Q: What does LAK on r²SCAN geometries give for an H on metal at interstitial H (charge -1) in a-In–Ga–Zn–O with cation ratio In:Ga:Zn = 5:1:6 (remark: such values missed their lab check, which had only other elements; a learned potential made the glass; some sites include a lasting rearrangement of the glass; most sites probably have a lower form)?
A: The absolute ²H quadrupole coupling constant C_Q, averaged over 16 sites is 0.050 MHz, the lower end of the range of ²H C_Q magnitudes at 16 sites is 0.015 MHz, the highest absolute value of C_Q(²H) across 16 sites is 0.077 MHz, the 1σ spread in the magnitude of C_Q(²H) across 16 sites is 0.016 MHz, the size of the quadrupole coupling C_Q of ²H (mean over the 6 sites where it's bonded to 1 In and 1 Zn) is 0.055 MHz and the size of the quadrupole coupling C_Q of ²H (mean over the 4 sites where it's bonded to 2 Zn) is 0.048 MHz.

Task: estimate the r²SCAN result for vacancy-trapped nitrogen in molybdenum (Mo) (space group Im-3m) (vacancies in thermal equilibrium, N2 partial pressure of 1 bar, neglecting compound formation) (remark: not checked against measurements).
Answer: common logarithm of the equilibrium N-to-host atom ratio in solid solution at 100 °C -26.4, common logarithm of the equilibrium N-to-host atom ratio in solid solution at 400 °C -16.3 and common logarithm of the equilibrium N-to-host atom ratio in solid solution at 800 °C -11.5

Task: estimate the DD-r²SCAN result for P on Ge's site next to interstitial O in diamond-cubic Ge (space group Fd-3m) (in its lowest form at each charge).
Answer: relaxation volume for q = +1, E_F at the VBM 10.2 Å3, Ω_rel for q = +1 with E_F at the conduction-band minimum 18.0 Å3, lower bound over defect orientations of the formation energy change per unit tensile biaxial strain in the (001) plane, charge +1, Fermi level at VBM -67 meV/%, biaxial strain coefficient of the defect formation energy ((001) plane, tensile positive), highest value over all orientations, charge state +1, Fermi energy at the valence-band edge -59 meV/%, minimum ∂E_form/∂ε over orientations, uniaxial tension along [110] with lateral relaxation, charge state +1, Fermi level at E_v -82 meV/% and max ∂E_form/∂ε for [110] uniaxial stress, tension positive, maximum taken over orientations, charge state q = +1, ε_F = VBM 16 meV/%

Task: estimate the LAK + Boltzmann transport with a constant mean free path result for Al2NiSc (space group Cmcm) (DFT-r2SCAN optimised structure, a_0 < c_0 < b_0) (remark: not checked against measurements).
Answer: Δρ_⊥/ρ_0 (orbital, averaged over three axes, Bλ = 100 T·nm) 0.74 %, Δρ_⊥/ρ_0 (orbital, averaged over three axes, Bλ = 1000 T·nm) 21 %, longitudinal orbital magnetoresistance Δρ/ρ at Bℓ = 100 T nm, averaged over three axes 0.38 % and longitudinal orbital magnetoresistance Δρ/ρ at Bℓ = 1000 T nm, averaged over three axes 10 %